[mBEEF] C10H14MgN4O8 (P-1), +1.5% biaxial strain in the (001) plane: calculated smallest direct gap = 3.657 eV